Computed values

second transition state in the aqueous oxidation of the Ge-Si bond of Ge(SiH3)3-SiH3 (a cluster model of SiGe) by H2O2 with F⁻, 3 further explicit waters, etchant at 1 mol/L, its parts already together, multistep oxidation; at this point: Ge-O forms, Si-O forms, Ge-Si breaks and O-O breaks by B3LYP-D4/C-PCM -> Ge–Si_LG distance (LG: leaving group) 3.286 Å, absolute value of the imaginary frequency 493 1/cm, interatomic distance r(Ge-O) for the developing bond 2.686 Å, bond angle between the attacking and departing groups 72 deg
the first transition state in the aqueous oxidation of the Ge-Si bond of Ge(SiH3)2(OH)-SiH3 (a cluster model of SiGe) by ClO⁻, 3 further explicit waters, etchant at 1 mol/L, multistep oxidation; at this point: Si-O forms by B3LYP-D4/C-PCM -> Ge–Si_LG distance (LG: leaving group) 2.403 Å, absolute value of the imaginary frequency 76 1/cm